First-principles data

Calculations on a gain peak (mostly the O-H stretch of weakly hydrogen-bonded OH bonded to Si; the higher in wavenumber of 2 such) in the infrared difference spectrum (after less before, reacting groups only, field normal to the surface, 20 cm-1 line width) of the step O-SiMe3* + [AlMe2(OiPr)]2 → O-Al2Me3(OiPr)2* + SiMe4 (earlier: SiMe3(NMe2) binds at O-H and loses NMe2 as HNMe2) on OH-terminated α-cristobalite SiO<sub>2</sub>(101) with 4.9 single Si-OH groups per nm² (1.6 nm² cell) with r2SCAN+rVV10 (remark: not checked against measurements; the product may have lower forms) yield an IR intensity gain per cell, expressed as a single line of equal peak height of 73 km/mol.

With hybrid DFT (HSE06), we obtain for a carbon-for-silicon substitution adjacent to a titanium-for-silicon substitution (CSi–TiSi) in β-silicon nitride (charge -3, spin 1/2, about C1 symmetry, nucleus: Ti with 4 N at 1.91 to 2.07 Å, part of the defect and with the most spin) a spin-up minus spin-down electron count in the atom's Voronoi cell of 0.907 electrons, a s-orbital spin population in the atom's PAW sphere of 0.006 electrons, a spin-up minus spin-down p occupation in the atom's PAW sphere of 0.005 electrons and an integrated d spin density inside the atomic PAW sphere of 0.859 electrons.